DFT results

hybrid DFT (HSE06) predicts that Sc(Ti) (site 1 of 2) in Ti4MoC5 (space group No. 166) (1 in 16) has an electronic DOS in a window of about ±0.4 eV centered on the Fermi energy of 0.159 states/eV per atom.
DFT-PBEsol gives Al(B) in LaCoBN (space group No. 129) (1 in 8) an electronic DOS in a window of about ±0.4 eV centered on the Fermi energy of 0.369 states/eV per atom.
HSEsol predicts that W2Sn2Te3S5 (space group No. 1) (remark: doubtful: the cells may differ in a second way, such as a distortion that only some of them made, so their differences needn't come from the stated change) has an electronic DOS in a window of about ±0.4 eV centered on the Fermi energy of 0.323 states/eV per atom.
DFT (r2SCAN) gives PtAu (space group P4/nmm) an electronic DOS in a window of about ±0.4 eV centered on the Fermi energy of 0.804 states/eV per atom.
SOGGA gives V(Ta)^{0} (site 3 of 3) in Ta3MoAs3P (space group No. 8) (24-atom cell) an electronic DOS in a window of about ±0.4 eV centered on the Fermi energy of 0.366 states/eV per atom.
GAM gives V(Ta)^{0} (site 2 of 2) in TaPt (space group No. 51) (24-atom cell) an electronic DOS in a window of about ±0.4 eV centered on the Fermi energy of 0.666 states/eV per atom.
r2SCAN+rVV10 predicts that Ni(Al) in TiMo2Al (space group No. 216) (1 in 16) has an electronic DOS in a window of about ±0.4 eV centered on the Fermi energy of 0.776 states/eV per atom.
r2SCAN+SOC gives Sn(Ga) in Y2ScGa2 (space group No. 127) (1 in 12) an electronic DOS in a window of about ±0.4 eV centered on the Fermi energy of 0.806 states/eV per atom.